compound; symmetry; system; theory; remark; result
trigonal PtSn2S2Se4; P3m1; -; rev-vdW-DF2; -; computed gap between filled and empty levels 0.091 eV
hexagonal Ga2CuAuO4; P-6m2; substitutional Ni impurity at the Cu site, on 1 of 4 sublattice sites; PBEsol+DMFT; -; "largest lasting moment of a d shell in the paramagnet 1.004 μB; largest instantaneous moment of a d shell 1.130 μB"
(110) tetragonal AlCu2Ta surface; P4mm; 4.0 Å thick film; r²SCAN; -; work function 4.4 eV
rhombohedral Ba4N2HBr; R-3m; -; r²SCAN+D3(BJ)-ATM; -; volume 26 Å³/atom
tetragonal Al2U3Si3; I4cm; -; AM05; doubtful: the result may owe much to the strain of another method's geometry; "spin polarisation near the Fermi level 15.22 %; largest spin moment on one atom 1.368 μB"
cubic Bi3Sn4In4Sb; P-43m; -; rMS-RPBEl; -; energy of mixing from InSnBi and InSnSb in the F-43m structure 0.406 meV/atom
YbOs2; P63/mmc; Y substituting for Yb, 1 in 12; r²SCAN; -; "lattice constant a 5.272 Å; lattice constant c 8.705 Å; mean distance from the doped site to its 16 nearest neighbours 3.143 Å; change in volume per atom 0.232 %"
Co2Ni7; P-31m; (11-20) surface, 4.2 Å film; HSE06; doubtful: the run may have ended in a false, metastable or unconverged electronic or spin state; "density of states within about 0.2 eV of the Fermi level 0.193 states/eV per atom; spin polarisation near the Fermi level 18.84 %; largest spin moment on one atom 2.105 μB"
h-BN; P63/mmc; sheet, 1 layer; LDA; -; cleavage energy 0.2 J/m2
(100) orthorhombic ordered Mg0.5Zn0.5Se surface; Pmn21; 10.2 Å thick film; vdW-DF-cx; -; surface energy 0.6 J/m2
trigonal NiPd4Co5; P3m1; substitutional Pt impurity at the Co site (site 3 of 5), x_Pt = 5%; BEEF-vdW; -; "density of states within about 0.4 eV of the Fermi level 1.101 states/eV per atom; spin polarisation near the Fermi level -69.99 %; net spin moment of the cell 42.6 μB; largest spin moment on one atom 1.951 μB"
rhombohedral Al3CuNi; R3m; -; GGA-PBEsol; -; "density of states within about 0.2 eV of the Fermi level 0.388 states/eV per atom; shear modulus (Hill average) 58.03 GPa; Young's modulus (Hill average) 150.2 GPa; elastic constant C11 179.1 GPa; elastic constant C12 96.94 GPa; elastic constant C13 66.97 GPa"
orthorhombic CuLaO3; Ama2; substitutional Ba impurity at the La site, on 1 of 6 sublattice sites; GGA-PBEsol; -; "lattice constant a 5.394 Å; lattice constant b 12.76 Å; lattice constant c 4.062 Å; mean distance from the doped site to its 8 nearest neighbours 2.656 Å; change in volume per atom 2.609 %"
NbV2; Fd-3m; -; r²SCAN; -; lattice constant a 7.127 Å
(11-20) rhombohedral Cu4Ag3 surface; R-3m; 6.8 Å thick film; mBEEF; doubtful: the k-mesh, or the interpolation on it, may be too coarse; density of states within about 0.2 eV of the Fermi level 0.333 states/eV per atom
Mg2RhAl4Ge2; C2/m; neutral Rh-on-Ge antisite, 36-atom cell, from the pure elements; mBEEF; doubtful: it includes the strain energy of another functional's geometry; formation energy -2.0 eV